Computed values

BiNa2O4Sb (space group #5), C2 configuration, 100% heteroatomic pairs
functional: GGA-PBE
V/N: 16.1 A^3/atom